Computed values

| Formula | Space group | Case | Method | Remark | Result |
|---|---|---|---|---|---|
| amorphous InGaZnO₄ with a low mass density of 4.75 g cm⁻³ | - | 11 non-hydroxyl O atoms (those within 4 Å of the defect) at interstitial H (charge -1; as a hydroxyl; nearest metals Ga at 2.4 Å, Zn at 2.6 Å, In at 2.6 Å, Ga at 3.0 Å and Ga at 3.1 Å) | DFT-r2SCAN | not checked against measurements; a learned potential made the glass; metals trap two of the electrons, and in HSE06 such forms are almost never as stable as charge +1; includes a lasting rearrangement of the glass; without the cell's charged background, about 0.2 eV higher per unit of positive charge | mean initial-state O 1s binding-energy shift (relative to the same atoms without the defect) 0.06 eV |
| decomposition of surface-bound Mo(cyclo-CCHCHCHCHCH)(C₆H₆) to adsorbed Mo(C₆H₆) and adsorbed cyclo-CCHCHCHCHCH on molybdenum (111) | - | - | harmonic transition-state theory on optB88-vdW//rev-vdW-DF2 | the same calculation in rev-vdW-DF2 missed its lab check on barriers | log10 of the forward rate constant in s⁻¹ (200 °C) 9.5; log10 of the forward rate constant in s⁻¹ (300 °C) 10.0; log10 of the forward rate constant in s⁻¹ (400 °C) 10.4; log10 of the backward rate constant in s⁻¹ (300 °C, per site at unit coverages) 8.4 |
| reaction of [MoO₄]²⁻ with H₄SiO₄ in water to give [MoO₃(H₂SiO₄)]²⁻ and H₂O | - | ligand, in any protonation state: silicate | r2SCAN-D4/SMD//B3LYP-D4 with 12 explicit outer waters | not checked against measurements, and ωB97M-V/SMD's mean absolute error on binding constants is 1.8 log units | log10 of the equilibrium constant at 25 °C -5.7 |
| gas-phase dissociative ionization e⁻ + B(NMe3) → B⁺ + NMe3 + 2 e⁻ | - | - | r2SCAN-D4//ωB97X-D3(BJ) | not checked against measurements | thermochemical threshold energy at 0 K 9.87 eV |
| Si(111) with one H on each top Si atom | - | etch step (*Si)GeI3 + H(g) → *Si• + GeHI3(g) (H• breaking the last Ge-Si back bond, from the Ge side), 1.15 nm² cell | HSE06-D3(BJ)//r2SCAN+rVV10 with a CCSD(T) cluster correction | this method missed its lab check on barriers; semilocal DFT tends to lower or remove radicals' barriers | activation barrier (from the adsorbed state) 0.32 eV; transition-state energy (relative to the separated reactants) 0.34 eV |
| Ru(Me-amd)(CO)2 adsorbed on Ru(0001) | - | Me-amd: N,N'-dimethylacetamidinate | rev-vdW-DF2 | - | net Bader charge on the adsorbate -0.88 e; work function change on adsorption (one adsorbate per 1.59 nm²) -0.60 eV; highest harmonic wavenumber of the adsorbate 3038 cm-1 |
| ZnO (zinc oxide) | P6₃mc | wurtzite structure, in tension along [10-10], other stresses relaxed | RPBE | not checked against measurements | engineering tensile strain at the peak stress 18.1 % |
| clean Ge(100)-p(2×2) with buckled dimers | - | reaction PCl3 → PCl2* + Cl*, 1.28 nm² cell, gas at 10 Pa | transition-state theory on optB88-vdW//r2SCAN+rVV10 | r2SCAN+rVV10 missed its lab check on sticking probabilities; a lower path may exist | Arrhenius activation energy of the reaction from the adsorbed state (250 °C) 0.15 eV; log10 of the rate constant of the reaction from the adsorbed state in s⁻¹ (250 °C) 11.5; log10 of the reverse rate constant in s⁻¹ (250 °C) -1.4; log10 of the forward rate per site in s⁻¹, ignoring the reverse reaction (250 °C) 4.3 |